r²SCAN+rVV10 run on molybdenum (Mo) (No. 229) finished: near-Fermi-level density of states (DOS, window half-width ≈ 0.4 eV) = 0.536 states/eV per atom
DFT-PBEsol run on HfZrTiN3 (P3m1), W substituting for Ti, 1 in 4 finished: near-Fermi-level density of states (DOS, window half-width ≈ 0.4 eV) = 0.338 states/eV per atom
PW91 run on K2AgBiSb2 (No. 115), neutral Sb monovacancy, 24-atom cell (remark: doubtful) finished: near-Fermi-level density of states (DOS, window half-width ≈ 0.4 eV) = 0.245 states/eV per atom
DFT-PBE run on Hf3ZrSn4S8Se8, freestanding sheet (remark: doubtful) finished: near-Fermi-level density of states (DOS, window half-width ≈ 0.4 eV) = 0.139 states/eV per atom